{"compound": "Cu7Sb", "space_group": "P-6m2", "system": "pair: Cu Sb", "method": "a learned potential, in random cells that it relaxed and DFT didn't", "chemical ordering energy predicted by a machine learning interatomic potential [meV atom⁻¹]": 37}
{"compound": "NiAlSi", "space_group": "F-43m", "system": "pair: Al Si", "method": "a learned potential, in random cells that it relaxed and DFT didn't", "chemical ordering energy predicted by a machine learning interatomic potential [meV atom⁻¹]": 40}
{"compound": "tetragonal NiCuAl2Si2 (nickel copper aluminum silicide)", "space_group": "P-4m2", "system": "pair: Cu Ni", "method": "a learned potential, in random cells that it relaxed and DFT didn't", "chemical ordering energy predicted by a machine learning interatomic potential [meV atom⁻¹]": 2}
{"compound": "CaRhIr", "space_group": "Imma", "system": "pair: Ir Rh", "method": "a learned potential, in random cells that it relaxed and DFT didn't", "chemical ordering energy predicted by a machine learning interatomic potential [meV atom⁻¹]": 4}